Simulation summary

Sr3P2 (10-10) surface (P-3m1, No. 164), 17.6 Å film by WC => ionization potential 3.49 eV